DFT results

Calculations on Sr2Zn2Si3 (Cmcm) with r2SCAN yield an interband ε2 (0.5 eV) of 29, an interband ε2 (0.75 eV) of 20, an interband ε2 (1 eV) of 14, an interband ε2 (1.25 eV) of 13, an interband ε2 (1.5 eV) of 15 and an interband ε2 (2 eV) of 16.
Calculations on Ni6ZnB2 (Immm) with r2SCAN yield an interband ε2 (0.5 eV) of 125, an interband ε2 (0.75 eV) of 69, an interband ε2 (1 eV) of 50, an interband ε2 (1.25 eV) of 40, an interband ε2 (1.5 eV) of 29 and an interband ε2 (2 eV) of 21.
Calculations on Nb12ZnAl3 (Pmmm) with r2SCAN yield an interband ε2 (0.5 eV) of 135, an interband ε2 (0.75 eV) of 58, an interband ε2 (1 eV) of 32, an interband ε2 (1.25 eV) of 31, an interband ε2 (1.5 eV) of 32 and an interband ε2 (2 eV) of 27.
Calculations on Zr3InS (C2/m) with r2SCAN yield an interband ε2 (0.5 eV) of 39, an interband ε2 (0.75 eV) of 34, an interband ε2 (1 eV) of 29, an interband ε2 (1.25 eV) of 27, an interband ε2 (1.5 eV) of 22 and an interband ε2 (2 eV) of 20.
Calculations on ZrRhP (Pnma) with r2SCAN yield an interband ε2 (0.5 eV) of 30, an interband ε2 (0.75 eV) of 23, an interband ε2 (1 eV) of 19, an interband ε2 (1.25 eV) of 27, an interband ε2 (1.5 eV) of 32 and an interband ε2 (2 eV) of 26.
Calculations on Hg2TeSe (P-4m2) with r²SCAN+rVV10 yield an interband ε2 (0.5 eV) of 4.8, an interband ε2 (0.75 eV) of 4.6, an interband ε2 (1 eV) of 4.6, an interband ε2 (1.25 eV) of 4.8, an interband ε2 (1.5 eV) of 5.6 and an interband ε2 (2 eV) of 9.4.
Calculations on Pd3InAl (P21/m) with r2SCAN yield an interband ε2 (3 eV) of 8.6 and an interband ε2 (5 eV) of 5.8.
With r2SCAN, we obtain for ZrAgZn2 (Cmcm) an interband ε2 (3 eV) of 11 and an interband ε2 (5 eV) of 11.
Calculations on TaNb14Pt (Cmmm) with r2SCAN yield an interband ε2 (0.5 eV) of 122, an interband ε2 (0.75 eV) of 58, an interband ε2 (1 eV) of 49, an interband ε2 (1.25 eV) of 35, an interband ε2 (1.5 eV) of 27 and an interband ε2 (2 eV) of 23.
With r2SCAN, we obtain for BaIrGe3 (I4mm) an interband ε2 (3 eV) of 15 and an interband ε2 (5 eV) of 9.7.
With r2SCAN, we obtain for Nb6PtSn (Pm-3) an interband ε2 (3 eV) of 18 and an interband ε2 (5 eV) of 9.3.
With r2SCAN, we obtain for Hf2NbCu (P4/mmm) an interband ε2 (3 eV) of 13 and an interband ε2 (5 eV) of 11.
With r2SCAN, we obtain for Ru5Pt (P-62m) an interband ε2 (0.5 eV) of 259, an interband ε2 (0.75 eV) of 106, an interband ε2 (1 eV) of 65, an interband ε2 (1.25 eV) of 58, an interband ε2 (1.5 eV) of 54 and an interband ε2 (2 eV) of 52.
With r2SCAN, we obtain for Y2Pd6P3 (P-62m) an interband ε2 (0.5 eV) of 59, an interband ε2 (0.75 eV) of 37, an interband ε2 (1 eV) of 30, an interband ε2 (1.25 eV) of 33, an interband ε2 (1.5 eV) of 24 and an interband ε2 (2 eV) of 18.
Calculations on Pt2Ge5 (C2/c) with r2SCAN yield an interband ε2 (0.5 eV) of 58, an interband ε2 (0.75 eV) of 45, an interband ε2 (1 eV) of 38, an interband ε2 (1.25 eV) of 32, an interband ε2 (1.5 eV) of 32 and an interband ε2 (2 eV) of 33.
Calculations on MgAu2Al (P4/mmm) with r2SCAN yield an interband ε2 (3 eV) of 5.0 and an interband ε2 (5 eV) of 2.4.
With r2SCAN, we obtain for La4Ga2Sn5 (P2/m) an interband ε2 (0.5 eV) of 40, an interband ε2 (0.75 eV) of 33, an interband ε2 (1 eV) of 34, an interband ε2 (1.25 eV) of 33, an interband ε2 (1.5 eV) of 27 and an interband ε2 (2 eV) of 19.
With r2SCAN, we obtain for Zr2Ni14Si3 (R-3m) an interband ε2 (0.5 eV) of 129, an interband ε2 (0.75 eV) of 76, an interband ε2 (1 eV) of 58, an interband ε2 (1.25 eV) of 45, an interband ε2 (1.5 eV) of 34 and an interband ε2 (2 eV) of 21.
Calculations on SrAu4Ga (Cmcm) with r2SCAN yield an interband ε2 (3 eV) of 5.2 and an interband ε2 (5 eV) of 4.8.
With r2SCAN, we obtain for Ba2Cu3InGe4 (P-4m2) an interband ε2 (3 eV) of 16 and an interband ε2 (5 eV) of 7.7.
With r²SCAN+U, we obtain for Sr2FeSnO6 (P4/mmm) an interband ε2 (0.5 eV) of 0.93, an interband ε2 (0.75 eV) of 1.1, an interband ε2 (1 eV) of 0.90, an interband ε2 (1.25 eV) of 2.1, an interband ε2 (1.5 eV) of 2.1 and an interband ε2 (2 eV) of 2.9.
With r2SCAN, we obtain for Pd8InP2 (C2/m) an interband ε2 (0.5 eV) of 91, an interband ε2 (0.75 eV) of 49, an interband ε2 (1 eV) of 33, an interband ε2 (1.25 eV) of 27, an interband ε2 (1.5 eV) of 22 and an interband ε2 (2 eV) of 16.
Calculations on La2InSi2 (Pbam) with r2SCAN yield an interband ε2 (0.5 eV) of 39, an interband ε2 (0.75 eV) of 31, an interband ε2 (1 eV) of 34, an interband ε2 (1.25 eV) of 32, an interband ε2 (1.5 eV) of 27 and an interband ε2 (2 eV) of 25.
Calculations on VCrAl (P3m1) with r2SCAN yield an interband ε2 (3 eV) of 22 and an interband ε2 (5 eV) of 9.0.
Calculations on Mg4Rh3Pt (I4/mmm) with r2SCAN yield an interband ε2 (0.5 eV) of 41, an interband ε2 (0.75 eV) of 26, an interband ε2 (1 eV) of 16, an interband ε2 (1.25 eV) of 13, an interband ε2 (1.5 eV) of 15 and an interband ε2 (2 eV) of 15.
With r2SCAN, we obtain for Sc4MgC2Sb (P-6m2) an interband ε2 (3 eV) of 7.6 and an interband ε2 (5 eV) of 6.2.
With r2SCAN, we obtain for MgNi4Zn3 (P4/mmm) an interband ε2 (0.5 eV) of 47, an interband ε2 (0.75 eV) of 29, an interband ε2 (1 eV) of 26, an interband ε2 (1.25 eV) of 24, an interband ε2 (1.5 eV) of 21 and an interband ε2 (2 eV) of 13.
Calculations on LaMgIn3 (I-4m2) with r2SCAN yield an interband ε2 (0.5 eV) of 54, an interband ε2 (0.75 eV) of 37, an interband ε2 (1 eV) of 31, an interband ε2 (1.25 eV) of 25, an interband ε2 (1.5 eV) of 22 and an interband ε2 (2 eV) of 26.
Calculations on Y4AsP2S (P2/m) with r2SCAN yield an interband ε2 (0.5 eV) of 3.1, an interband ε2 (0.75 eV) of 0.79, an interband ε2 (1 eV) of 0.40, an interband ε2 (1.25 eV) of 0.28, an interband ε2 (1.5 eV) of 0.88 and an interband ε2 (2 eV) of 4.7.
With r2SCAN, we obtain for MoRh2Pt4 (C2/m) an interband ε2 (3 eV) of 18 and an interband ε2 (5 eV) of 6.0.
With r2SCAN, we obtain for La2Cu4GaAl (P-3m1) an interband ε2 (0.5 eV) of 75, an interband ε2 (0.75 eV) of 41, an interband ε2 (1 eV) of 29, an interband ε2 (1.25 eV) of 25, an interband ε2 (1.5 eV) of 24 and an interband ε2 (2 eV) of 14.
Calculations on SrPtGe3 (I4mm) with r2SCAN yield an interband ε2 (0.5 eV) of 61, an interband ε2 (0.75 eV) of 34, an interband ε2 (1 eV) of 33, an interband ε2 (1.25 eV) of 28, an interband ε2 (1.5 eV) of 17 and an interband ε2 (2 eV) of 15.